Computed values

Formula & Case & Theory & Remark & Result \\
\hline
a free-standing (101) film of 8 cation layers cut from polar orthorhombic (Pca21) HfO2 & polar axis c, with 1 NH3 taken up on each face per 36 Å² cell & PBEsol on r2SCAN+rVV10 geometries & not checked against measurements; includes the effect of the field from its faces' net charge; it may have no barrier to the lower form; only metastable & surface excess energy per unit area relative to the parent crystal and gaseous NH3 at 0 K, averaged over both sides 1.232 J/m²; energy with respect to the bulk monoclinic (P21/c) phase and isolated NH3 at 0 K 409.8 meV per cation; adsorption energy per NH3 relative to the bare film (negative if favorable) -1.676 eV \\
freestanding (111)-oriented ZrO2 thin film 5 cation layers thick, cut from the ferroelectric orthorhombic Pca2_1 phase & polar axis: c, adsorbed H2O: 4 per face, cell area: 46 Å² & r2SCAN on r2SCAN+rVV10 geometries & not checked against measurements; includes the effect of the field from its faces' net charge & surface excess energy per unit area relative to the parent crystal and gaseous H2O at 0 K, averaged over both sides -0.221 J/m²; energy with respect to the bulk monoclinic (P21/c) phase and isolated H2O at 0 K -13.2 meV per cation \\